Q: What does PBE give for a neutral Pb vacancy (site 1 of 2) in Pb2ZrTiO6 (space group P4mm) (30-atom cell)?
A: The theoretical widest gap in the density of states around E_F is 1.977 eV and the theoretical gap between the highest occupied and lowest unoccupied levels is 0.000 eV.

Q: What does GFN1-xTB (tight binding) give for a S-for-O substitution (site 2 of 3) in ZrTi3O8 (space group No. 21) (sublattice concentration 1/24)?
A: The theoretical widest gap in the density of states around E_F is 1.133 eV and the theoretical gap between the highest occupied and lowest unoccupied levels is 1.133 eV.

Q: What does r²SCAN give for a neutral vacant As site in InAlAsP (space group No. 25) (32-atom supercell)?
A: The theoretical widest gap in the density of states around E_F is 0.304 eV and the theoretical gap between the highest occupied and lowest unoccupied levels is 0.228 eV.

Task: estimate the HSEsol result for Y6Sc6In3SiN14 (space group No. 8).
Answer: theoretical widest gap in the density of states around E_F 0.445 eV, theoretical gap between the highest occupied and lowest unoccupied levels 0.000 eV and largest atomic spin magnetic moment 0.221 Bohr magnetons

Task: estimate the HSE06 result for a Si-for-P substitution (site 3 of 4) in SnGeP4O14 (space group No. 1) (Si doping level: 25%).
Answer: theoretical widest gap in the density of states around E_F 4.881 eV, theoretical gap between the highest occupied and lowest unoccupied levels 0.675 eV, net spin magnetization integrated over the cell 1 Bohr magnetons and largest atomic spin magnetic moment 0.399 Bohr magnetons

Q: What does HSE06@PBE give for monoclinic AlNbO4?
A: The theoretical widest gap in the density of states around E_F is 5.557 eV and the theoretical gap between the highest occupied and lowest unoccupied levels is 5.557 eV.

Task: estimate the HSE06@PBE result for a P-for-As substitution in rhombohedral NaAsF6 (sublattice concentration 1/4).
Answer: theoretical widest gap in the density of states around E_F 7.538 eV and theoretical gap between the highest occupied and lowest unoccupied levels 7.538 eV

Task: estimate the LDA result for a Mg-for-In substitution in delafossite AgInO2 (space group No. 166) (Mg doping level: 25%).
Answer: theoretical widest gap in the density of states around E_F 0.973 eV and theoretical gap between the highest occupied and lowest unoccupied levels 0.000 eV
When undoped AgInO2 (α, delafossite, R-3m) is measured, the band gap is 1.92 eV.

Q: What does PBE0@PBE give for Zn3InAlO6 (space group R3m)?
A: The theoretical widest gap in the density of states around E_F is 3.926 eV and the theoretical gap between the highest occupied and lowest unoccupied levels is 3.926 eV.

Q: What does r²SCAN give for a Nb-for-Ti substitution (site 1 of 2) in Ti2Si3C5 (space group No. 156) (Nb doping level: 25%) (remark: doubtful: the moment doesn't fit the electron count, so bands are partly filled on this k-mesh)?
A: The theoretical widest gap in the density of states around E_F is 0.398 eV and the theoretical gap between the highest occupied and lowest unoccupied levels is 0.000 eV.

Q: What does PBEsol give for a neutral O vacancy (6-fold site) in Sr2HfSnO6 (space group I4/m) (30-atom cell)?
A: The theoretical widest gap in the density of states around E_F is 2.378 eV and the theoretical gap between the highest occupied and lowest unoccupied levels is 2.378 eV.

Task: estimate the PBE0 result for a neutral O interstitial in ScPb2TaO6 (space group No. 38) (30-atom supercell).
Answer: theoretical widest gap in the density of states around E_F 4.463 eV and theoretical gap between the highest occupied and lowest unoccupied levels 4.463 eV